Simulation summary

Crystal, Symmetry, System, Functional, Volume V from the PBE functional revised for solids (PBEsol) [A^3/atom], Energy of formation ΔEf (GGA-PBEsol) [eV/atom]
Sn2AsS, "R-3m, no. 166", compare: mixture, DFT-PBEsol, 23.28, -0.221